Calculated properties

According to r²SCAN, L1₀-ordered AgAu (+2% axial strain in the [100] direction) has a cell length c of 4.107 Å, a ρ of 14.50 g cm⁻³ and a mean strain normal to the load axis of -0.817 %.
According to r²SCAN+SOC, YSc2InN4 [I4/mmm] (remark: doubtful) has a hole eff. mass (directional harmonic avg.) of 0.537 m_e.
According to PBE, orthorhombic InGaAl2P4 [#25] has a calculated band gap Eg of 1.55 eV.
At the SevenNet-0 (machine-learned potential) level, RhSb3 [Im-3] shows a longitudinal wave speed cL in a polycrystal of 3.912 km/s, a transverse elastic wave velocity in the polycrystal of 1.661 km/s and a θD from the mean sound velocity of 189.3 K.
At the PW91 level, InF3 [Pm-3m] shows an effective mass of electrons of 0.40 m_e.
At the PBEsol level, trigonal ordered Mg0.5Cd0.5Te [#156] ((0001)-plane biaxial strain: +1.5%) shows an effective mass of electrons of 0.11 m_e.
At the PBEsol level, a 2D sheet of Ga2Te2ClI (under an in-plane biaxial strain of +3%) (remark: doubtful) shows an electron affinity of 4.63 eV.
According to HSE06, orthorhombic HfSnTe4 [#74] has a calculated band gap Eg of 0.00 eV.